First-principles data

At the PET-MAD-S 1.6 (machine-learned potential) level, monoclinic Tl2Ga2S2TeSe (space group Pm, no. 6) shows an atomic volume of 27 Å3/atom.

According to PET-OMAD-S (machine-learned potential), hexagonal lanthanum niobium silicide LaNbSi3 (space group P6_3/mmc, no. 194) has an atomic volume of 19 Å3/atom.

At the r2SCAN+rVV10 level, CdI2-type hafnium disulfide shows an atomic volume of 22 Å3/atom.

At the mBEEF level, monoclinic barium strontium calcium phosphide BaSrCa4P4 (space group C2/m, no. 12) shows an atomic volume of 30 Å3/atom.

According to optPBE-vdW, monoclinic indium selenide InSe2 (space group C2/m, no. 12) has an atomic volume of 28 Å3/atom.

At the PET-OMAD-S (machine-learned potential) level, orthorhombic Ir2Ru intermetallic (space group Immm, no. 71) shows an atomic volume of 14 Å3/atom.

According to r²SCAN, trigonal PtPd2 intermetallic (space group P-3m1, no. 164) (+3% isotropic strain within the (0001) plane) has an atomic volume of 15 Å3/atom.

At the GGA-PBEsol level, cubic strontium hexafluorogermanate (space group Fm-3m, no. 225) shows an atomic volume of 19 Å3/atom.

At the MACE-MPA-0+D3(BJ) (machine-learned potential) level, cubic magnesium nickel oxide Mg3NiO4 (space group Pm-3m, no. 221) shows an atomic volume of 9 Å3/atom.

According to GGA-PBEsol, tetragonal strontium palladium lithium nitride Sr2PdLiN (space group P4/mmm, no. 123) has an atomic volume of 21 Å3/atom.

According to AM05, HfCo2Ga (space group Fm-3m) (-3% uniaxial strain along [111]) has an atomic volume of 13 Å3/atom.

According to SCAN, hexagonal aluminum diboride (space group P6/mmm, no. 191) has an atomic volume of 9 Å3/atom.